DFT results

MgSn3O4 (space group Pmm2), sheet, 2 layers
functional: rev-vdW-DF2
remark: doubtful
ionization energy: 4.97 eV